Calculated properties

We ran GGA-PBEsol on Al7PSb6 (I-4m2) and found that its polycrystalline transverse sound velocity is 2.737 km s⁻¹ and its θD from the mean sound velocity is 299.6 K.
When Mn3Pt5 (P2/m) is calculated with GGA-PBEsol, the polycrystalline transverse sound velocity is 2.486 km s⁻¹ and the θD from the mean sound velocity is 340.9 K.
We ran r²SCAN on Cs2KRbSe6 (Cm) and found that its polycrystalline transverse sound velocity is 1.404 km s⁻¹ and its θD from the mean sound velocity is 141.1 K.
When Ru2PdNi3GeSi2 (Ama2) is calculated with PET-OMat-S (machine-learned potential), the polycrystalline transverse sound velocity is 2.914 km s⁻¹ and the θD from the mean sound velocity is 417.7 K.
When Ag2Zn2AlGaSe6 (P1) is calculated with r²SCAN, the polycrystalline transverse sound velocity is 2.035 km s⁻¹ and the θD from the mean sound velocity is 235.5 K.
We ran GGA-PBEsol on Y2Si2Se7 (C2/m) and found that its polycrystalline transverse sound velocity is 1.979 km s⁻¹ and its θD from the mean sound velocity is 218.8 K.
We ran r²SCAN on BaGa2Se2Te2 (Cccm) and found that its polycrystalline transverse sound velocity is 1.748 km s⁻¹ and its θD from the mean sound velocity is 180.2 K.
We ran GGA-PBEsol on K3BP2 (C2/c) and found that its polycrystalline transverse sound velocity is 2.107 km s⁻¹ and its θD from the mean sound velocity is 231.1 K.